Computed values

Formula	Symmetry	System	Theory	Remark	Result	lab value
orthorhombic UH2O4	No. 64	+3% biaxial strain in the (100) plane, other dimensions held	r2SCAN	doubtful: two programs disagree under PBEsol	mean distance to the nearest neighbour 1.320 Å; shortest distance from U to its first shell of neighbours 1.783 Å; longest distance from U to its first shell of neighbours 1.783 Å	-
tetragonal Zn8Pt	No. 139	+1% biaxial strain in the (001) plane	PBEsol	-	density of states within about 0.2 eV of the Fermi level 0.257 states/eV per atom; mean in-plane stress, positive in tension 0.884 GPa	-
Au2CdPbS4	Pmn21	-	TPSSh	-	theoretical band gap 0.66 eV	-
trigonal CuNi2Mn3	No. 156	-	PET-OMat-S (machine-learned potential)	-	lowest optical phonon at the zone centre (negative if imaginary) 70.38 cm⁻¹	-
rhombohedral Ni3Co3W2	No. 155	-	PBEsol	-	formation energy -0.05 eV per atom	-
orthorhombic Co7Fe	No. 65	-	PET-OMat-S (machine-learned potential)	-	elastic Debye temperature 471.4 K	-
orthorhombic AgRh5	No. 65	-	SevenNet-0 (machine-learned potential)	-	formation energy 0.17 eV per atom	-
orthorhombic InWO4	No. 65	+2% uniaxial strain along [010], other dimensions held	AM05	-	density of states within about 0.2 eV of the Fermi level 0.223 states/eV per atom	-
tetragonal Ni4Mn2SiGe	No. 123	-	SevenNet-0 (machine-learned potential)	-	formation energy -0.33 eV per atom	-
PbMg2As2O8	R-3	-	SevenNet-0 (machine-learned potential)	-	bulk modulus 60 GPa	-
tetragonal BiCuAu2	No. 123	-	HSE06	-	theoretical band gap 0.00 eV	-
tetragonal In3Au4Sb	No. 139	-	r2SCAN	-	density of states within about 0.2 eV of the Fermi level 0.388 states/eV per atom	-
hexagonal Ni15Pt	No. 187	-	EAM (force field)	-	bulk modulus 171 GPa	-
orthorhombic RuGeO4	No. 65	-	r2SCAN	-	theoretical band gap 0.00 eV	-
CdMg5Te6	P3m1	-	PBEsol	-	volume 33.5 Å³ per atom	-
orthorhombic Cd3Ti2	No. 43	-	PBEsol	-	magnetic moment 0.42 μB per atom	-
orthorhombic Bi2S3 (bismuth sulphide)	No. 56	+2.4% biaxial strain in the (001) plane, other dimensions held	HSE06	-	theoretical smallest direct gap 2.560 eV	Bi2S3 (Pnma): smallest direct gap 1.7 eV (electrodeposited film)
orthorhombic CS2 (carbon bisulfide)	No. 64	at 2 GPa	rVV10	doubtful: two programs disagree under rVV10	hole mass (harmonic mean over directions) 0.829 m_e	-
triclinic GaAlIn2Se6	No. 1	+0.75% uniaxial strain along [001]	HSE06	-	lattice constant a 6.969 Å; lattice constant b 6.984 Å; lattice constant c 7.060 Å; density 4.793 g/cm³; mean distance to the nearest neighbour 2.413 Å; shortest distance from Se to its first shell of neighbours 2.321 Å	-
orthorhombic Mn2Ba3O7	No. 44	-	HSE06	doubtful: it includes the strain energy of another functional's geometry	formation energy -2.32 eV per atom	-
InGaAl4N2P4	Cm	-	HSE06	-	formation energy -0.63 eV per atom	-
W3MoO12	I4mm	+2% biaxial strain in the (110) plane, other dimensions held	GW (G₀W₀@r²SCAN)	-	theoretical smallest direct gap 1.089 eV	-
monoclinic C4H10Se	No. 4	at 3 GPa	HSE06+D3(BJ)	-	theoretical smallest direct gap 4.489 eV; hole mass (harmonic mean over directions) 2.869 m_e	-
tetragonal CuAuPt4Co2	No. 99	+1.5% biaxial strain in the (110) plane	HSE06	-	magnetic moment 0.69 μB per atom	-
trigonal SnGe8Si3	No. 156	-	PBEsol	-	formation energy 0.06 eV per atom	-
monoclinic Ag2AsF8	No. 12	-	rev-vdW-DF2	-	mean distance from the As site to its 6 nearest neighbours 1.775 Å	-
monoclinic CrZr2HfN4	No. 5	-	HSE06	doubtful: it includes the strain energy of another functional's geometry	formation energy -1.50 eV per atom	-
trigonal Al4AgNi	No. 156	-	r2SCAN	-	formation energy -0.15 eV per atom	-
hexagonal Ga2NiHf6	No. 189	-1.5% uniaxial strain along [0001]	SOGGA	-	density of states within about 0.2 eV of the Fermi level 0.996 states/eV per atom; uniaxial stress, positive in tension -2.617 GPa	-
hexagonal Sn3Co2	No. 194	-	SCAN	-	theoretical band gap 0.00 eV	-
rhombohedral TlCrF6	No. 148	on the lattice of MoTlF6	PBEsol	-	elastic constant C11 1.49 GPa; elastic constant C12 -1.96 GPa; elastic constant C13 -1.13 GPa; elastic constant C33 4.21 GPa; elastic constant C44 1.97 GPa; largest spin moment on one atom 0.876 μB	-
Ag2CdS2	P21/c	-	SOGGA	without LO-TO splitting	highest zone-center phonon 321 cm⁻¹	-